Calculated properties

SCAN+rVV10 predicts that In2SnCl2Br2 (space group C2/m) has a calculated band gap of 1.84 eV. LAK predicts that Sr3CaSe8 (space group P2) (+1.6% uniaxial strain along [001]) has a calculated band gap of 1.19 eV. HSE06 hybrid DFT predicts that AlInNa2S2Se2 (space group C2) has a calculated band gap of 3.33 eV. PBE0 gives Al2S3 (space group Imm2) a calculated band gap of 3.78 eV. In the lab, Al2S3 (wurtzite) shows a band gap of 4.1 eV (298 K).